harmonic transition-state theory on RPBE//rev-vdW-DF2 gives the reaction Si2H6* + Br* → SiH3SiH2* + HBr* on Si-terminated C54-TiSi2(111) precovered with 8.8 Br per nm² (1.36 nm² cell) (remark: the surface itself rearranges; the layer has a lower arrangement that the search missed; the barrier may be too high, as the path starts above the reactants' lowest state; the layer rearranges into a lower form than its reference; the search may have missed a lower arrangement of the layer; may include a further rebuilding of the surface; the layer is metastable) a log10(kf/s⁻¹) at 200 °C, per site at unit coverages of -14.9, a log10(kf/s⁻¹) at 300 °C, per site at unit coverages of -10.4 and a log10(kf/s⁻¹) at 400 °C, per site at unit coverages of -7.2. harmonic transition-state theory on optB88-vdW//rev-vdW-DF2 predicts that the H-transfer step from adsorbed CH2CHCHC to the Rh(211) surface, CH2CHCHC* → CHCHCHC* + H* (remark: the same calculation in rev-vdW-DF2 missed its lab check on barriers) has a log10 of the rate constant of the forward reaction in s⁻¹ at 200 °C of 6.7, a log10 of the rate constant of the forward reaction in s⁻¹ at 300 °C of 7.8, a log10 of the rate constant of the forward reaction in s⁻¹ at 400 °C of 8.6 and a lg(k_rev/s⁻¹) at 300 °C, site-normalised, unit coverages of 7.2. harmonic transition-state theory on optB88-vdW//rev-vdW-DF2 gives the dissociation of adsorbed MoO2Br2 into adsorbed MoO2Br and Br on NH-precovered Mo(110) (10.7 NH per nm²) (1.12 nm² cell) (remark: the same calculation in rev-vdW-DF2 missed its lab check on clean surfaces' barriers; the layer rearranges into a higher form than its reference, and a lower one may exist; the barrier may be far too high, as the path may not begin at the reactant's lowest pose; the saddle has no imaginary mode on a rigid slab; may be too fast, as any rise to the separated fragments isn't counted) a log10 of the rate constant of the forward reaction in s⁻¹ at 200 °C of 1.7, a log10 of the rate constant of the forward reaction in s⁻¹ at 300 °C of 3.5 and a log10 of the rate constant of the forward reaction in s⁻¹ at 400 °C of 4.7. harmonic transition-state theory on rev-vdW-DF2 predicts that the reaction CH2NH2* → CH2* + NH2* on Ru(10-15) (remark: this method missed its lab check on barriers) has a log10 of the rate constant of the forward reaction in s⁻¹ at 200 °C of 2.9, a log10 of the rate constant of the forward reaction in s⁻¹ at 300 °C of 4.8, a log10 of the rate constant of the forward reaction in s⁻¹ at 400 °C of 6.1 and a lg(k_rev/s⁻¹) at 300 °C, site-normalised, unit coverages of -2.0. harmonic transition-state theory on rev-vdW-DF2 gives the reaction CH3CHC* → CH2CHC* + H* on Ni/Si-terminated NiSi(111) (remark: this method missed its lab check on barriers) a log10 of the rate constant of the forward reaction in s⁻¹ at 200 °C of 1.5, a log10 of the rate constant of the forward reaction in s⁻¹ at 300 °C of 3.5, a log10 of the rate constant of the forward reaction in s⁻¹ at 400 °C of 5.0 and a lg(k_rev/s⁻¹) at 300 °C, site-normalised, unit coverages of 2.7. harmonic transition-state theory on r²SCAN+rVV10//rev-vdW-DF2 predicts that scission of chemisorbed RuO4 into adsorbed RuO3 and adsorbed O on CsCl-type RuSi(110) with Ru/Si termination (remark: the same calculation in rev-vdW-DF2 missed its lab check on barriers; the surface itself rearranges; a reactant or product has no intact minimum) has a log10 of the rate constant of the forward reaction in s⁻¹ at 200 °C of 4.1, a log10 of the rate constant of the forward reaction in s⁻¹ at 300 °C of 5.7, a log10 of the rate constant of the forward reaction in s⁻¹ at 400 °C of 6.9 and a log10 of the reactive sticking probability at 300 °C of 0.0. harmonic transition-state theory on RPBE//rev-vdW-DF2 gives the reaction Al(CH3)Cl* → AlCl* + CH3* on Al/Ir-terminated IrAl(110) (remark: no saddle was found on the path) a log10 of the rate constant of the forward reaction in s⁻¹ at 200 °C of 7.6, a log10 of the rate constant of the forward reaction in s⁻¹ at 300 °C of 8.5, a log10 of the rate constant of the forward reaction in s⁻¹ at 400 °C of 9.1 and a lg(k_rev/s⁻¹) at 300 °C, site-normalised, unit coverages of 7.3. harmonic transition-state theory on RPBE//rev-vdW-DF2 gives the reaction CN* → C* + N* on Mo/Si-terminated tetragonal MoSi2(110) a log10 of the rate constant of the forward reaction in s⁻¹ at 200 °C of -2.5, a log10 of the rate constant of the forward reaction in s⁻¹ at 300 °C of 0.1, a log10 of the rate constant of the forward reaction in s⁻¹ at 400 °C of 2.0 and a lg(k_rev/s⁻¹) at 300 °C, site-normalised, unit coverages of -9.4. harmonic transition-state theory on r²SCAN+rVV10//rev-vdW-DF2 gives the reaction Mo((CH3)3CNH)((CH3)3CN)(NH3)* → Mo((CH3)3CNH2)((CH3)3CN)(NH2)* on Mo/N-terminated β-Mo2N(001) (remark: the same calculation in rev-vdW-DF2 missed its lab check on barriers; the program warned about an electronic state; further bonds break past the saddle) a log10 of the rate constant of the forward reaction in s⁻¹ at 200 °C of 1.3, a log10 of the rate constant of the forward reaction in s⁻¹ at 300 °C of 3.3, a log10 of the rate constant of the forward reaction in s⁻¹ at 400 °C of 4.7 and a log10 of the reverse rate constant in s⁻¹ at 300 °C of 4.0. harmonic transition-state theory on optB88-vdW//rev-vdW-DF2 gives the reaction Al(acac)I2* → AlI2* + acac* on Al-terminated θ-CuAl2(001) (acac: acetylacetonate) (remark: the same calculation in rev-vdW-DF2 missed its lab check on barriers; an adsorbate has partly split; DFT didn't follow the whole path) a log10 of the rate constant of the forward reaction in s⁻¹ at 200 °C of 2.4, a log10 of the rate constant of the forward reaction in s⁻¹ at 300 °C of 4.3 and a log10 of the rate constant of the forward reaction in s⁻¹ at 400 °C of 5.7. harmonic transition-state theory on rev-vdW-DF2 gives dissociation of adsorbed O2 into 2 adsorbed O atoms on Ir(111) at an O precoverage of 9.7 nm⁻² (1.03 nm² cell) (remark: this method missed its lab check on clean surfaces' barriers; the layer rearranges into a higher form than its reference, and a lower one may exist; the barrier may be too high, as the path starts above the reactants' lowest state; the search may have missed a lower arrangement of the layer) a log10 of the rate constant of the forward reaction in s⁻¹ at 200 °C of 9.3, a log10 of the rate constant of the forward reaction in s⁻¹ at 300 °C of 9.9 and a log10 of the rate constant of the forward reaction in s⁻¹ at 400 °C of 10.4. harmonic transition-state theory on optB88-vdW//rev-vdW-DF2 predicts that CH2CH(ads) → C2H2(ads) + H(ads) on Al3Sc(111) with mixed Al/Sc termination (remark: the same calculation in rev-vdW-DF2 missed its lab check on barriers) has a log10 of the rate constant of the forward reaction in s⁻¹ at 200 °C of 9.1, a log10 of the rate constant of the forward reaction in s⁻¹ at 300 °C of 9.8, a log10 of the rate constant of the forward reaction in s⁻¹ at 400 °C of 10.3 and a lg(k_rev/s⁻¹) at 300 °C, site-normalised, unit coverages of 6.2. harmonic transition-state theory on rev-vdW-DF2 gives the reaction Ti(N(CH3)2)2(C2H5)Cl* → Ti(N(CH3)2)2Cl* + C2H5* on Al-terminated Al3Ti(110) (remark: this method missed its lab check on barriers) a log10 of the rate constant of the forward reaction in s⁻¹ at 200 °C of 6.7, a log10 of the rate constant of the forward reaction in s⁻¹ at 300 °C of 7.9, a log10 of the rate constant of the forward reaction in s⁻¹ at 400 °C of 8.8 and a lg(k_rev/s⁻¹) at 300 °C, site-normalised, unit coverages of 3.3. harmonic transition-state theory on RPBE//rev-vdW-DF2 predicts that AlF2I(ads) → AlFI(ads) + F(ads) on NiAl(110) with mixed Al/Ni termination (remark: a bond is so stretched that an adsorbate may be little more than its pieces) has a log10 of the rate constant of the forward reaction in s⁻¹ at 200 °C of 6.6, a log10 of the rate constant of the forward reaction in s⁻¹ at 300 °C of 7.6 and a log10 of the rate constant of the forward reaction in s⁻¹ at 400 °C of 8.3. harmonic transition-state theory on optB88-vdW//rev-vdW-DF2 gives the reaction tmeda* → CH3N(CH2)CH2CH2N(CH3)CH3* + H* on Al/Co-terminated CoAl(110) (tmeda: tetramethylethylenediamine) (remark: the same calculation in rev-vdW-DF2 missed its lab check on barriers) a log10 of the rate constant of the forward reaction in s⁻¹ at 200 °C of 6.2, a log10 of the rate constant of the forward reaction in s⁻¹ at 300 °C of 7.3, a log10 of the rate constant of the forward reaction in s⁻¹ at 400 °C of 8.2, a lg(k_rev/s⁻¹) at 300 °C, site-normalised, unit coverages of 3.0 and a log10 of the reactive sticking probability at 300 °C of 0.0.